Simulation summary

DFT (PBEsol) run on Sc3LaAs4Se4 (Pm), (010) plane strained biaxially by +0.75% finished: E_strain = 1.009 meV atom⁻¹, mean in-plane stress σ_∥ (positive = tensile) = 1.089 GPa
SevenNet-0+D3(BJ) (machine-learned potential) run on C2H12F6N6Ti (C2/m), (001) plane strained biaxially by +2.4%, remaining dimensions unchanged finished: E_strain = 2.825 meV atom⁻¹, mean in-plane stress σ_∥ (positive = tensile) = 1.724 GPa
rigid-ion Morse (force field) run on GeSiO4 (I41md), (001) plane strained biaxially by +1.5% finished: E_strain = 5.280 meV atom⁻¹, mean in-plane stress σ_∥ (positive = tensile) = 6.097 GPa
hybrid DFT (HSE06) run on Ni5IrTaTi (Pmm2), (010) plane strained biaxially by -0.5% finished: E_strain = 0.720 meV atom⁻¹, mean in-plane stress σ_∥ (positive = tensile) = -2.002 GPa
r2SCAN+D3(BJ) run on C4H5N3O5 (P-1), (001) plane strained biaxially by -0.75% finished: E_strain = 0.135 meV atom⁻¹, mean in-plane stress σ_∥ (positive = tensile) = -0.350 GPa
MACE-MPA-0 (machine-learned potential) run on Zr2Co2Ni (Immm), +1.6% biaxial strain in the (001) plane finished: E_strain = 5.915 meV atom⁻¹, mean in-plane stress σ_∥ (positive = tensile) = 3.764 GPa
PET-OMat-S (machine-learned potential) run on Bi2PrZn3 (P-3m1), (0001) plane strained biaxially by +3.6%, remaining dimensions unchanged finished: E_strain = 18.48 meV atom⁻¹, mean in-plane stress σ_∥ (positive = tensile) = 3.003 GPa
SG4 run on ZnCu2GeTe4 (Ama2), -0.75% [010] uniaxial strain finished: E_strain = 0.336 meV atom⁻¹, uniaxial stress σ (positive in tension) = -0.505 GPa